DFT results

hexagonal YPd2Pt3 (space group P6/mmm) / r²SCAN / CIE L* 83 / CIELAB a* 0.00 / colour coordinate b* 3 / C*_ab 3
orthorhombic Y2Si3 (space group Imm2) / r²SCAN / absorption cross section per unit volume of a small sphere in water from 400 to 700 nm 14 μm²/μm³ / absorption cross section per unit volume of a small sphere in water from 700 to 1350 nm 5.5 μm²/μm³